DFT results

- YFe4Al8 (I4/mmm), double counting: fixed, bands: r2scan, kelvin: 600: r2SCAN+DMFT at 600 K with a fixed double counting, paramagnetic DMFT-calculated electronic gap of the paramagnet 0.0 eV, largest persistent on-site moment along one axis in the paramagnetic DMFT solution 0.93 μ_B, largest instantaneous local magnetic moment along one axis from DMFT 1.88 μ_B
- La2HfO4 (R3m): r²SCAN mass per unit volume 6.92 g cm⁻³, E_compound − E_competing phases 79 meV atom⁻¹, cohesive energy 7.06 eV/atom
- V4BS8 (F-43m): r²SCAN maximum magnetic moment on an individual atom 1.12 μ_B, magnetization 0.28 T, absolute spin polarisation at the Fermi level 100 %, FM stabilisation energy against the most favourable competing order 8 meV per magnetic atom
- MgCN2 (R-3m): the RPA on formation and cohesion (on r2SCAN's orbitals) ΔEf^RPA -0.67 eV/atom, atomisation energy per atom within the random phase approximation (RPA) 5.17 eV/atom [measured: formation enthalpy -60.3 kcal/mol (298 K)]
- chalcopyrite-type LiPN2: derived from diffusion Monte Carlo on cohesion (with LDA's fixed nodes) and from the RPA on formation and cohesion (on r2SCAN's orbitals) RPA underestimation of the cohesive energy 0.20 eV/atom
- Ta3B (R-3c), (20-25) face: r²SCAN surface energy 2.83 J m⁻²
- Sc2NbO5 (P2_1/c): r²SCAN formation energy per atom -3.41 eV/atom
- Ni2SnO5 (C2/m): r2SCAN+U+rVV10 mass per unit volume 5.79 g cm⁻³, E_compound − E_competing phases 261 meV atom⁻¹
- ScB3O6 (R3): r²SCAN theoretical VBM–CBM gap 4.14 eV
- Pd2CoSi (Pnma), double counting: fixed, bands: pbesol, kelvin: 600: PBEsol+DMFT at 600 K with a fixed double counting, paramagnetic DMFT-calculated electronic gap of the paramagnet 0.0 eV, mass enhancement m*/m from DFT+DMFT 3.10, coefficient of the T-linear electronic heat capacity per formula unit in DMFT 30.6 mJ/(mol K²), largest persistent on-site moment along one axis in the paramagnetic DMFT solution 1.05 μ_B, largest instantaneous local magnetic moment along one axis from DMFT 1.62 μ_B
- NaSbF6 (Fm-3m): HSE theoretical VBM–CBM gap 7.71 eV
- Ba7Gd3Y3PtTe12 (R3): r²SCAN (remark: the magnetic order is undecided) maximum magnetic moment on an individual atom 7.09 μ_B, magnetization 0.08 T, absolute spin polarisation at the Fermi level 41 %, FM stabilisation energy against the most favourable competing order -15.2 meV per magnetic atom